{"formula": "In3AsP2", "sg": "Cc", "xc": "r2SCAN with spin-orbit coupling", "ΔSO (r2SCAN+SOC) [eV]": 0.179, "r2SCAN spin splitting at the valence band maximum [meV]": 0.000, "linear-in-k spin-splitting parameter of the valence band edge from r²SCAN [eV Å]": 0.03, "proportion of Rashba-type spin texture at the VB edge calculated with r²SCAN [%]": 0.00, "CBM spin splitting (r2SCAN) [meV]": 0.000}